Calculated properties

## Os2HoB2 (Fddd)
DFT (PBE) results
average volume per atom: 14.6 Å³/atom

## AuPd5Eu2H (Amm2)
r²SCAN+U, with Eu²⁺ and U = 5 eV results
energy position of the first unoccupied 4f state from r²SCAN+U: 9.4 eV
energy position of the topmost occupied 4f state from r²SCAN+U: -0.6 eV

## Ti6YCl16 (P2/m)
r²SCAN+rVV10 results
formation energy: -2.02 eV atom⁻¹

## Li2RuTaO6 (Pc)
PBE, unrelaxed results
mean altermagnetic band splitting calculated with PBE: 0.025 eV
largest altermagnetic band splitting calculated with PBE: 0.13 eV
highest magnetic moment on any atomic site at the PBE level: 1.07 Bohr magnetons

## BiPbBa3Cs (Pmc2_1)
r²SCAN+rVV10 results
bulk modulus B: 17 GPa

## BiIrSm (P-62m)
DFT (r2SCAN) results
average volume per atom: 23.1 Å³/atom

## ZrOSe (P2_13)
hybrid DFT (HSE06) results
calculated direct gap E_g^dir: 3.62 eV

## orthorhombic lead monoxide
r²SCAN+rVV10 results
net spin moment: 0.00 μ_B/atom

## Zn2Ag2Sr (I4/mmm)
DFT (r2SCAN) results
transport spin polarisation P_t (negative for minority spin): 0.0 %

## Ti3O4F4 (C2)
r²SCAN+rVV10 results
elastic shear modulus: 55 GPa
Young's modulus E: 136 GPa

## VNa2CsO4 (I-42m)
hybrid DFT (HSE06) results
calculated electronic band gap: 5.19 eV

## CrRbO2 (R-3m)
DFT (r2SCAN) results
dω/dP of the highest-frequency Γ-point mode: 4.60 cm⁻¹ per GPa
Gruneisen parameter of the highest-frequency Gamma-point phonon: 1.07
pressure coefficient of the highest-frequency Raman mode: 4.60 cm⁻¹ per GPa
lowest mode Grüneisen parameter among Γ-point phonons above 50 cm⁻¹: 0.86
bulk modulus from hydrostatic compression: 126 GPa
highest zone-centre vibrational wavenumber excluding the longitudinal-optical (LO) shift: 545 cm⁻¹

## CrBiTeO6 (P-31c)
PBEsol+DMFT at 600 K, paramagnetic results
highest DMFT-calculated instantaneous local moment along the quantization axis: 3.07 Bohr magnetons
largest persistent on-site moment along one axis in the paramagnetic DMFT solution: 2.9 Bohr magnetons
DMFT band gap in the paramagnetic phase: 2.7 eV

## Ba3Y4O9 (R32)
DFT (PBE) results
crystallographic density D_x: 5.46 g/cc
energy relative to competing phases: 16 meV atom⁻¹
cohesive energy (E_coh): 6.33 eV atom⁻¹

## aurostibite (gold diantimonide)
DFT (r2SCAN) results
net spin moment: 0.00 μ_B/atom

## Mo4HgNa11F22 (P1)
r²SCAN+U results
average volume per atom: 14.7 Å³/atom

## CaSc3SbTe4 (P21/m)
hybrid DFT (HSE06) results
calculated direct gap E_g^dir: 0.49 eV

## Cr2LiF6 (C2/c)
DFT (r2SCAN) results
formation energy: -3.00 eV atom⁻¹

## VSrHO2 (P4/mmm), transition: Néel
r²SCAN linear response, Monte Carlo results
AFM transition temperature T_N from linear-response J_ij: 464 K
expt.: Néel temperature = 378 K

## NbAlRa2O6 (Fm-3m)
r²SCANh results
net spin moment: 0.00 μ_B/atom

## FeFrF6 (R-3)
r²SCAN+U results
average volume per atom: 17.4 Å³/atom

## Co2YB2 (Fddd)
DFT (PBE) results
formation energy: -0.53 eV atom⁻¹

## K2AgVSe4 (Fddd)
hybrid DFT (HSE06) results
calculated direct gap E_g^dir: 2.08 eV

## LiOsO3 (Pnma)
DFT (r2SCAN) results
net spin moment: 0.00 μ_B/atom